Computed values

orthorhombic hafnium oxide (space group Pca2_1), Cr(i) by hybrid DFT (HSE06) (remark: a lower state may be missing; a further charge may be stable; a charge may not be stable; the carriers may be the host's own; this method missed its lab check) => maximum stable charge state, q_max 5 e
H loss from adsorbed (CH3)2NNH2 to give CH3N(CH2)NH2* and H* on β-Mo2N(001) with Mo/N termination by RPBE//rev-vdW-DF2 => transition-state energy relative to the adsorbed reactant 0.80 eV, energy of the activated complex relative to the reactant in the gas phase 0.27 eV
gaseous WF, name: tungsten monofluoride by ωB97M-V//ωB97X-D3(BJ) => W 5d character of the orbital vacated on vertical ionization 83 %, F 2p character of the orbital vacated on vertical ionization 10 %, weight of the vertical-ionisation hole orbital outside the span of the occupied free-atom shells 6 %, r.m.s. radius of the orbital that loses an electron on vertical ionisation 1.3 Å
formation of cyclo[CH2CH2CH2CHCH]* and H* from cyclo[CH2CH2CH2CH2CH]* on the Si termination of IrSi(011) (lattice constants b < a < c) by RPBE//rev-vdW-DF2 => transition-state energy relative to the adsorbed reactant 1.04 eV
monoclinic IGZO (space group P2/m), (V(O) + V(In)) complex, Ga and Zn ordered in rows, charge 0, spin 1/2, on the In site with 6 O at a mean 2.19 Å and the O site with 3 In and 1 Zn at a mean 2.12 Å, about Cs symmetry, nucleus: In with 6 O at 2.15 to 2.21 Å, 3.82 Å from the atom with the most spin by hybrid DFT (HSE06) (remark: the isotropic part lacks core polarization) => A(¹¹⁵In) principal value (smallest in magnitude) -1.37 MHz, intermediate-magnitude principal value of the ¹¹⁵In hyperfine tensor -2.50 MHz, principal ¹¹⁵In hyperfine coupling constant of largest magnitude -2.57 MHz
1,3-dimethylimidazol-2-ylidene adsorbed on bare Mo(110), 0.89 intact molecules per nm² by r²SCAN+rVV10 => surface deformation energy 0.28 eV, E_def(adsorbate) 3.53 eV, interaction term of the adsorption energy, with adsorbate and surface in their deformed geometries -7.51 eV, non-local van der Waals contribution to the adsorption energy -0.73 eV
free-standing monolayer BiOCl by hybrid DFT (HSE06) (remark: such values missed their lab check) => E_V relative to E_vac -8.18 eV
OH-terminated amorphous SiO2 (4.1 OH nm⁻²), MoCl5 adsorbed on a full inhibitor layer of HCOOH (bound by HCOOH + OH* → CHO2* + H2O; 4.1 per nm²), surface cell area 1.45 nm², p = 10 Pa by transition-state theory on HSE06-D3(BJ)//r²SCAN+rVV10 (remark: not checked against measurements; one patch of a glass that a learned potential made; the slab has a lower form; with estimated vibrations) => log10 of the equilibrium fractional coverage of the molecular (non-dissociated) precursor state at 400 °C, ignoring its reactions -6.7
amorphous In-Ga-Zn oxide (In:Ga:Zn = 2:1:1), Zn atom (bonded to 4 O at 1.88 to 2.06 Å) (the higher in coupling of 2 such), defect-free, quenched sample 3 by r²SCAN with semicore states (remark: such values missed their lab check; a learned potential made the glass; the sign means little, as η is near 1) => nuclear quadrupole coupling constant C_Q of ⁶⁷Zn -21.0 MHz
gaseous AlHBr⁺, singlet, cation of: bromohydridoaluminium by ωB97X-D3(BJ) => zero-point energy correction 0.213 eV
gas-phase dissociative ionization e⁻ + HfCl3(SMe) → HfCl3⁺ + SMe + 2 e⁻ by ωB97M-V//ωB97X-D3(BJ) (remark: not checked against measurements) => reaction threshold energy from thermochemistry at 0 K 11.64 eV
OH-terminated amorphous Al2O3 (7.2 OH nm⁻²), reaction O-[C3H9Si]* + HfCl4 → O-HfCl3* + [C3H9Si]Cl at a full inhibitor layer of (dimethylamino)trimethylsilane (bound by SiMe3(NMe2) + H* → SiC3H9* + C2H7N; 2.7 per nm²), surface cell area 1.11 nm², p = 10 Pa by transition-state theory on optB88-vdW//r²SCAN+rVV10 (remark: not checked against measurements; one patch of a glass that a learned potential made; the slab has a lower form; with estimated vibrations) => log k (base 10, k in s⁻¹) for the surface reaction from the adsorbed state at 250 °C 1.7
O-vacancy defect near the interface of an amorphous SiO2 film on amorphous InGaZnO4, in the amorphous InGaZnO4, 6.3 Å away from interface 2 by hybrid DFT (HSE06) (remark: one site in one model; shallow levels aren't counted; a lower structure may be missing) => stable charge state across the a-InGaZnO4 band gap 2 e
β-Si3N4(0001) with 6.0 NH2 and 6.0 NH per nm², band of the bend of CH bonded to two C and Hf (mixed with the C-C stretch of CH bonded to two C and Hf; the highest in wavenumber of 5 such; 2 modes per cell) at the reacting site after the step N-H* + HfCp(NMe2)3 → N-Hf(C5H5)(NMe2)2* + HNMe2, 1.5 nm² cell by r²SCAN+rVV10 (remark: such values missed their lab check in r2SCAN+rVV10; the product may have lower forms) => mean harmonic wavenumber weighted by IR intensity 1463 cm^-1, harmonic frequency of the deuterated isotopologue (D replacing H) 1352 cm^-1
Zn interstitial in a-Si3N4, most stable site in each amorphous cell, cell-averaged by r²SCAN+rVV10 on r²SCAN geometries (remark: not checked against measurements; a learned potential made the glass; the guest binds to a flaw of the glass in some cells; a charge between them is left out, as it didn't stay on the guest) => ε(2+/0) − E_v 1.30 eV
gas-phase reaction N(CH3)3 → CH3N(CH2)CH3 + H by ωB97M(2)//PBE0-D3(BJ) (remark: not checked against measurements) => heat of reaction, ΔH, at 298 K 386.5 kJ/mol
aluminum nitride (space group P6_3mc), ordered alloy with Fe substituting for 1 of 8 Al atoms, wurtzite phase, neutral Al7FeN8 cell with P3m1 symmetry, sheared on the (10-10) plane in the [-12-10] direction, all other stresses relaxed to zero by HSE06 on r²SCAN geometries (remark: not checked against measurements; earlier instabilities weren't tested) => ideal shear strength τ_max (estimated at the strain where the r2SCAN stress peaks) 17.7 GPa
SiCl2(CH3)2 on the (111) surface of iridium by detailed balance with unit sticking on r²SCAN+rVV10//rev-vdW-DF2 (remark: the same calculation in rev-vdW-DF2 missed its lab check on binding energies) => log10 k_des(200 °C) in s⁻¹ 8.6, log10 k_des(300 °C) in s⁻¹ 9.9, log10 k_des(400 °C) in s⁻¹ 10.7
monoclinic (P21/c) ZrO2 with Zn on 3.12% of the cation sites and compensating vacancies on 1.56% of the O sites, stress-free, one quasi-random Zr31ZnO63 cell by r²SCAN+rVV10 => cell angle beta 99.3 deg, volume/cation 35.02 Å3
orthorhombic disilicon dinitride oxide (space group Cmc2_1), Al(i) by DD-RSH-CAM (remark: a lower state may be missing; the host's gap may be too wide; this method missed its lab check) => ε(3+/2+) − E_v 2.68 eV, E_c − ε(3+/2+) 5.43 eV, ε(2+/+) − E_v 3.38 eV, E_c − ε(2+/+) 4.72 eV, ε(2−/3−) − E_v 7.07 eV, E_c − ε(2−/3−) 1.04 eV
gaseous FeCl(CO), name: carbonylchloroiron by binary-encounter-Bethe (BEB) theory on Hartree-Fock orbitals with an ωB97M-V threshold (remark: not checked against measurements; Hartree-Fock's electronic state may differ from DFT's) => total ionization cross section at an incident electron energy of 70 eV 8.49 Å², total ionization cross section at an incident electron energy of 100 eV 8.50 Å², total ionization cross section at an incident electron energy of 200 eV 7.15 Å², total ionization cross section at an incident electron energy of 500 eV 4.48 Å², total ionization cross section at an incident electron energy of 1000 eV 2.81 Å²
amorphous In-Ga mixed oxide with a molar In-to-Ga ratio of 2:1, O atom (bonded to 3 In and 1 Ga; 2.59 Å from the defect) at interstitial H (charge -1; as H on metal; nearest metals In at 1.9 Å, Ga at 2.4 Å, In at 2.6 Å, Ga at 2.9 Å and In at 3.0 Å) by DFT (r2SCAN) (remark: not checked against measurements; a learned potential made the glass; usually not the lowest form at this charge; without the cell's charged background, about 0.2 eV higher per unit of positive charge; with the core hole its sign may differ) => ΔE_B(O 1s, initial state) with respect to the pristine-film O average 0.10 eV, initial-state O 1s core-level binding energy shift relative to the same atom in the defect-free structure 0.04 eV
the (11-24)[1-100] symmetric tilt grain boundary in hcp Hf by PBEsol + SOC + Landauer transport (remark: the same calculation in r2SCAN missed its lab check; may include another fault beside the boundary; a lower structure may exist; may depend on the cell's size; the boundary is a wide layer) => resistance–area product (RA) 3.36 fΩ m², mean electron reflectivity 65.4 %, area-normalised Landauer conductance, G/A 0.1947 ×10¹⁵ S/m²
CHNH adsorbed on the Si-terminated Mo3Si(110) surface by rev-vdW-DF2 => N–H bond length in the adsorbate 1.03 Å